transition-state theory on ωB97M-V//r²SCAN+rVV10 run on hydroxylated monoclinic ZrO2(-111) with 4.5 bridging OH nm⁻², reaction C4H12NOSi* + H2O → C4H13NOSi + OH* at a full inhibitor layer of bis(dimethylamino)dimethylsilane (bound by SiMe2(NMe2)2 + H* → SiC4H12N* + C2H7N; 2.3 per nm²), 1.33 nm² cell, gas at 10 Pa (remark: r2SCAN+rVV10 missed its lab check on layers' densities and losses) finished: E_a for desorption of the gaseous product (Arrhenius, 250 °C) = 1.41 eV, 250 °C desorption rate constant of the gaseous product, as log10(k/s⁻¹) = 4.3
r²SCAN+rVV10 run on wurtzite AlN alloyed with B and Y at 16.7% and 16.7% of the cation sites, respectively, stress-free, one quasi-random Al32B8Y8N48 cell, single domain (remark: this method missed its lab check) finished: piezoelectric strain constant d33 = 9.7 pm/V, piezoelectric strain constant d31 = -4.3 pm/V, piezoelectric strain constant d15 = -3.9 pm/V, substrate-clamped piezoelectric response d33,f along c = 6.33 pm/V
r²SCAN+rVV10//rev-vdW-DF2 run on an adlayer of OH on Si-terminated TaSi2(10-12), 1.53 nm² cell (remark: not checked against measurements) finished: average formation energy per adsorbate at a coverage of 0.7 nm⁻², relative to gas-phase H2O and H2 = -1.31 eV, average formation energy per adsorbate at a coverage of 2.0 nm⁻², relative to gas-phase H2O and H2 = -1.31 eV
r²SCAN run on an O vacancy holding one H in amorphous In-Ga-Zn oxide (In:Ga:Zn = 3:1:2), charge +1, with H bonded to In at 1.79 Å, and 2.85 Å from the nearest O (remark: a learned potential made the glass; this method's wavenumbers just missed their lab check) finished: maximum harmonic vibrational wavenumber of H = 1508 cm^-1, net atomic charge of H from Bader analysis = -0.43 e